Calculated properties

Task: estimate the r2SCAN result for NaNbN2 (C2/c).
Answer: shear elastic modulus 74 GPa and Young's modulus of elasticity 181 GPa

Task: estimate the r2SCAN result for Cu2BeSiTe3Se (P1).
Answer: shear elastic modulus 34 GPa and Young's modulus of elasticity 86 GPa

Q: What does r2SCAN give for HfPd$_{3}$ (I4/mmm)?
A: The shear elastic modulus is 76 GPa and the Young's modulus of elasticity is 202 GPa.

Q: What does r2SCAN+rVV10 give for Ag$_{2}$CdSn$_{3}$Se$_{2}$S$_{6}$ (R$\bar{3}$m)?
A: The shear elastic modulus is 22 GPa and the Young's modulus of elasticity is 60 GPa.